First-principles data

We ran DFT-HSE06 on near-interfacial V_O in an amorphous SiO<sub>2</sub>/InGaZnO<sub>4</sub> bilayer, both layers amorphous (6.3 Å into the amorphous InGaZnO4 from interface 2, at a site bonded to 2 In + 2 Zn) (remark: one site in one model; shallow levels aren't counted; a lower structure may be missing) and found that its q for E<sub>VBM</sub> ≤ E<sub>F</sub> ≤ E<sub>CBM</sub> in a-InGaZnO<sub>4</sub> is 2 e.